Simulation summary

We ran DFT-r2SCAN on the (100) surface of Na2Zn2Si2O7 in Ama2 (remark: may be polar) and found that its γ_surf is 1.25 J/m².
When a Sc₂Au(100) slab in Pnma is calculated with DFT-r2SCAN, the γ_surf is 1.47 J/m².
We ran DFT-r2SCAN on a VPt₄(100) slab in Cmmm and found that its γ_surf is 1.78 J/m².
We ran DFT-r2SCAN on an Y₄AuGa₁₂(111) slab in Im3̄m and found that its γ_surf is 1.01 J/m².